Hf2Zr3TiN6 (C2/m)
functional: r2SCAN
field gradient Vzz (Hf): 2.14 ×10²¹ V/m²
field gradient's asymmetry (Hf): 0.12
quadrupole coupling size (Hf): 174 MHz
highest NQR line (Hf): 37.3 MHz
field gradient Vzz (Ti): -0.12 ×10²¹ V/m²
field gradient's asymmetry (Ti): 0.55

Ba2ScIrO6 (Fm-3m)
functional: r2SCAN
field gradient Vzz (Ba): -0.02 ×10²¹ V/m²
field gradient Vzz (Sc): -0.01 ×10²¹ V/m²
field gradient Vzz (O): 8.01 ×10²¹ V/m²
field gradient's asymmetry (O): 0.00
quadrupole coupling size (O): 4.96 MHz
highest NQR line (O): 1.49 MHz

ordered Mg0.5Zn1.5Al (C2/c)
functional: r2SCAN
field gradient Vzz (Mg): -0.12 ×10²¹ V/m²
field gradient's asymmetry (Mg): 0.45
quadrupole coupling size (Mg): 0.588 MHz
highest NQR line (Mg): 0.170 MHz

Ag2MnO2(PO4) (C2/m)
functional: r2SCAN+U
field gradient Vzz (P): 0.93 ×10²¹ V/m²
field gradient's asymmetry (P): 0.19